Computed values

Formula	Symmetry	Case	Method	Remark	Result
anatase (TiO₂)	-	chromium-for-titanium substitution, net magnetization 2 μB (q = +2), 1 μB (q = +1)	HISS	the same atoms are lower as another defect; the spin is unsure; the host also self-traps holes; such values missed their lab check	E_abs for hole photoemission to the valence band from q = +2 (vertical) 2.83 eV
α-Al2O3	R-3c	Si on Al's site, net spin 0 μB at charge +1 and 1 μB at charge 0	r²SCAN	one charge is never the lowest (negative U); such energies were too low in their lab check	vertical defect-to-conduction-band transition energy, initial charge 0 3.20 eV; vertical PL energy, valence band hole captured by the defect at q = 0 3.95 eV